compound & space group & case & functional & remark & surface energy [J/m2] \\
\hline
K$_2$CdSbH(010) slab & P2$_1$/m, No. 11 & 9.6 Å thick & mBEEF & doubtful: it includes the strain energy of another functional's geometry & 0.31 \\
YCo2Ge2 & P4/nmm & (100) surface, 6.0 Å film & PBEsol & - & 1.69 \\
WSi$_2$C$_3$(010) slab & Imm2, No. 44 & 4.8 Å thick & r2SCAN+SOC & doubtful: it includes the strain energy of another functional's geometry & 1.57 \\
Mo3MnGa2C2 & P3m1 & (11-20) surface, 7.5 Å film & PBEsol & - & 2.53 \\
Co$_2$PtNi$_2$(10$\bar{1}$1) slab & R$\bar{3}$m, No. 166 & 8.9 Å thick & EAM (force field) & - & 2.23 \\
CdZn$_2$S$_3$(100) slab & Imm2, No. 44 & 3.9 Å thick & PET-MAD-S 1.6 (machine-learned potential) & - & 0.41 \\
Na4OI2 & I4/mmm & (100) surface, 6.9 Å film & r2SCAN+D4 & - & 0.35 \\
SrAgBi(110) slab & F$\bar{4}$3m, No. 216 & 5.0 Å thick & PET-MAD-S 1.6 (machine-learned potential) & doubtful: this method may have relaxed the cell to another structure than the given one & 0.62 \\
NaLiZnTe$_2$(11$\bar{2}$0) slab & P3m1, No. 156 & 6.6 Å thick & HSE06 & - & 0.29 \\
TiSe(110) slab & Pnma, No. 62 & 9.0 Å thick & rev-vdW-DF2 & doubtful: it includes the strain energy of another functional's geometry & 1.52 \\
Zr$_2$Pt$_2$Ga(100) slab & C2/c, No. 15 & 4.4 Å thick & PET-MAD-S 1.6 (machine-learned potential) & - & 1.77 \\
K3CrH6 & Fm-3m & (110) surface, 8.9 Å film & HSE06 & - & 0.39 \\